{"compound": "CaPd2Ga5", "space_group": "Immm, #71", "method": "r2SCAN meta-GGA", "absorptive part of the interband relative permittivity at 0.5 eV": 56, "absorptive part of the interband relative permittivity at 0.75 eV": 54, "absorptive part of the interband relative permittivity at 1 eV": 37, "absorptive part of the interband relative permittivity at 1.25 eV": 39, "absorptive part of the interband relative permittivity at 1.5 eV": 35, "absorptive part of the interband relative permittivity at 2 eV": 24}
{"compound": "TiGeO4", "space_group": "I-4m2, #119", "method": "HSE06 hybrid DFT", "calculated energy gap [eV]": 4.03}
{"compound": "VP2O6", "space_group": "C2/c, #15", "method": "r2SCAN+U", "minimum phosphorus–oxygen bond distance d_min [angstrom]": 1.48, "minimum vanadium–oxygen bond distance d_min [angstrom]": 2.10}
{"compound": "Sr2Ni2Rh", "space_group": "Immm, #71", "method": "r2SCAN meta-GGA", "Vzz at the Sr nucleus [×10²¹ V/m²]": -6.53, "Sr-site field-gradient asymmetry parameter": 0.28, "Sr quadrupolar coupling magnitude [MHz]": 48.2, "frequency of the uppermost Sr NQR line [MHz]": 7.98, "Vzz at the Ni nucleus [×10²¹ V/m²]": 2.82, "Ni-site field-gradient asymmetry parameter": 0.76}
{"compound": "CaSc2Cu4Si4", "space_group": "Immm, #71", "method": "r2SCAN meta-GGA", "⟨ε2^inter⟩ (800–2500 nm)": 17}
{"compound": "Li4OCl2", "space_group": "I4/mmm, #139", "method": "r2SCAN meta-GGA", "in-plane (ab) electron effective mass [m₀]": 0.54, "conduction-band effective mass along c [m₀]": 0.60}
{"compound": "Nb4GaC2N", "space_group": "P-6m2, #187", "method": "r2SCAN meta-GGA", "Drude plasma frequency [eV]": 4.69, "√⟨v_F²⟩ [×10⁵ m/s]": 4.91, "resistivity–mean free path product (ρλ) [×10⁻¹⁶ Ω m²]": 12.0, "smallest principal plasma frequency [eV]": 3.09, "plasma frequency along the direction where it is highest [eV]": 5.32, "product of resistivity and electron mean free path along the most favourable axis [×10⁻¹⁶ Ω m²]": 9.67}
{"compound": "Cu2AuPSe4", "space_group": "I-42m", "method": "HSE06 hybrid DFT", "calculated energy gap [eV]": 0.74}
{"compound": "Ba2CaYCo8O14", "space_group": "P1, #1", "method": "r2SCAN+U", "C44 [GPa]": 27.2, "C55 [GPa]": 33.1, "C66 [GPa]": 40.8, "C14 [GPa]": 1.7, "C15 [GPa]": 1.7, "C16 [GPa]": -0.5}
{"compound": "CmHPo", "space_group": "P-6m2, #187", "method": "r2SCAN meta-GGA", "M_tot [μB per formula unit]": 0.00}
{"compound": "MgNbNi2", "space_group": "P4/mmm, #123", "method": "r2SCAN meta-GGA", "density of states at the Fermi energy [per eV per atom]": 0.60}
{"compound": "CsAg2I3", "space_group": "Pnma, #62", "method": "r2SCAN+rVV10 shifted to the HSE06 gap", "refractive index in the long-wavelength limit": 2.04, "clamped-ion dielectric permittivity ε(∞)": 4.15, "index of refraction n for 589 nm light": 2.12, "long-wavelength refractive-index anisotropy": 0.055, "birefringence (λ = 589 nm)": 0.076, "Abbe no.": 16}
{"compound": "CuInHfTe2S", "space_group": "Cmcm, #63", "method": "r2SCAN meta-GGA", "In quadrupolar coupling magnitude [MHz]": 107, "frequency of the uppermost In NQR line [MHz]": 17.8, "Vzz at the Hf nucleus [×10²¹ V/m²]": -6.91, "Hf-site field-gradient asymmetry parameter": 0.19, "Hf quadrupolar coupling magnitude [MHz]": 563, "frequency of the uppermost Hf NQR line [MHz]": 120}
{"compound": "SrZnGe", "space_group": "P6_3/mmc, #194", "method": "r2SCAN meta-GGA", "product of resistivity and electron mean free path along the least favourable axis [×10⁻¹⁶ Ω m²]": 280}
{"compound": "CaTiTaIr2", "space_group": "I-4m2, #119", "method": "r2SCAN meta-GGA", "Ti quadrupolar coupling magnitude [MHz]": 27.5, "frequency of the uppermost Ti NQR line [MHz]": 5.89, "Vzz at the Ta nucleus [×10²¹ V/m²]": 21.0, "Ta-site field-gradient asymmetry parameter": 0.00, "Ta quadrupolar coupling magnitude [MHz]": 1611, "frequency of the uppermost Ta NQR line [MHz]": 345}
{"compound": "NbTcO4", "space_group": "I4_1md, #109", "method": "r2SCAN meta-GGA", "in-plane (ab) hole effective mass [m₀]": 1.1, "mh* along c [m₀]": 1.8}
{"compound": "Ti8WSn2", "space_group": "Immm, #71", "method": "r2SCAN meta-GGA", "Vzz at the W nucleus [×10²¹ V/m²]": -37.6, "W-site field-gradient asymmetry parameter": 0.16, "Vzz at the Sn nucleus [×10²¹ V/m²]": 4.60, "Sn-site field-gradient asymmetry parameter": 0.90}
{"compound": "YAlO2S", "space_group": "P4mm, #99", "method": "r2SCAN meta-GGA", "mean atomic volume [Å³/atom]": 14.6}
{"compound": "PtS2O6F2", "space_group": "P-3, #147", "method": "HSE06 hybrid DFT", "calculated energy gap [eV]": 3.36}
{"compound": "C10H16Br6In2P2", "space_group": "Pm", "method": "r2SCAN+rVV10 shifted to the HSE06 gap", "refractive index in the long-wavelength limit": 1.78, "clamped-ion dielectric permittivity ε(∞)": 3.18, "index of refraction n for 589 nm light": 1.83, "long-wavelength refractive-index anisotropy": 0.072, "birefringence (λ = 589 nm)": 0.082, "Abbe no.": 24}
{"compound": "MnAu6Ga2", "space_group": "C2/c, #15", "method": "r2SCAN meta-GGA", "avg. Bader vol. (Mn) [Å3]": 11.4, "avg. Bader vol. (Au) [Å3]": 20.2, "avg. Bader vol. (Ga) [Å3]": 12.7}
{"compound": "BaBiTe2F", "space_group": "P4/nmm, #129", "method": "r2SCAN+rVV10", "Bi quadrupolar coupling magnitude [MHz]": 341, "frequency of the uppermost Bi NQR line [MHz]": 56.8, "Vzz at the F nucleus [×10²¹ V/m²]": 0.051, "F-site field-gradient asymmetry parameter": 0.00}
{"compound": "Ti3Rh4Sn", "space_group": "Pmma", "method": "r2SCAN meta-GGA", "Sn 5p orbital occupancy per atom": 2.9, "band center ε_5p − EF of occupied Sn states [eV]": -4.23}
{"compound": "Pd4Pt2Sn", "space_group": "C2/m, #12", "method": "r2SCAN meta-GGA", "Drude plasma frequency [eV]": 3.86, "√⟨v_F²⟩ [×10⁵ m/s]": 3.84, "resistivity–mean free path product (ρλ) [×10⁻¹⁶ Ω m²]": 14.5, "smallest principal plasma frequency [eV]": 3.45, "plasma frequency along the direction where it is highest [eV]": 4.10, "product of resistivity and electron mean free path along the most favourable axis [×10⁻¹⁶ Ω m²]": 12.4}
{"compound": "CuZnMo2O8", "space_group": "P1", "method": "r2SCAN meta-GGA", "calculated logarithmic volume derivative of the minimum direct bandgap [eV]": 3.39, "d ln μ/d ln V of the magnetic moment μ": 0.15, "hydrostatic bulk modulus [GPa]": 61.3}
{"compound": "Y4Ir3Cu", "space_group": "P4/mmm, #123", "method": "r2SCAN meta-GGA", "Y 4d orbital occupancy per atom": 2.1, "band center ε_4d − EF of occupied Y states [eV]": -2.76, "Ir 5d orbital occupancy per atom": 8.1, "band center ε_5d − EF of occupied Ir states [eV]": -2.59, "Cu 3d orbital occupancy per atom": 9.7, "band center ε_3d − EF of occupied Cu states [eV]": -3.20}
{"compound": "AgMnBr6", "space_group": "C2/m, #12", "method": "r2SCAN+U+rVV10", "magnetic moment [Bohr magnetons per atom]": 0.49}
{"compound": "C14H20Co3N22O10", "space_group": "P-1, #2", "method": "r2SCAN+rVV10", "Co 3d orbital occupancy per atom": 7.2, "occupied Co 3d band center relative to the valence band maximum [eV]": -1.89, "C 2p orbital occupancy per atom": 2.3, "occupied C 2p band center relative to the valence band maximum [eV]": -6.77, "O 2p orbital occupancy per atom": 4.7, "occupied O 2p band center relative to the valence band maximum [eV]": -4.61}
{"compound": "Ni7AlSi2", "space_group": "I4/mmm, #139", "method": "r2SCAN meta-GGA", "mean atomic volume [Å³/atom]": 11.7}
{"compound": "Ba2Au3Zn4Bi", "space_group": "P-4m2, #115", "method": "r2SCAN meta-GGA", "absorption cross section per particle volume (C_abs/V) for a small sphere immersed in water, 400 to 700 nm [μm²/μm³]": 20, "absorption cross section per particle volume (C_abs/V) for a small sphere immersed in water, 700 to 1350 nm [μm²/μm³]": 5.0}
{"compound": "In3Sn3Se8", "space_group": "R-3m, #166", "method": "r2SCAN+rVV10", "450 nm reflectance [%]": 34, "550 nm reflectance [%]": 32, "633 nm reflectance [%]": 30, "650 nm reflectance [%]": 30}
{"compound": "Mn2GaN", "space_group": "P6_3/mmc, #194", "method": "r2SCAN meta-GGA", "avg. Bader vol. (Mn) [Å3]": 10.3, "avg. Bader vol. (Ga) [Å3]": 17.3, "avg. Bader vol. (N) [Å3]": 10.0}